Calculated properties

- cation-ordered orthorhombic zinc titanium nitride, (100) surface plane: DFT-r2SCAN surface energy σ 1.73 J/m^2